DFT results

| compound | space group | system | functional | result |
|---|---|---|---|---|
| rhombohedral CsAgF₆ | #148 | - | r2SCAN | volume 17.5 Å³ per atom |
| Ba3FeSn2O9 | P-3m1 | +1.6% uniaxial strain along [11-20] | PBEsol+DMFT | largest lasting moment of a d shell in the paramagnet 3.909 μB; largest instantaneous moment of a d shell 4.047 μB |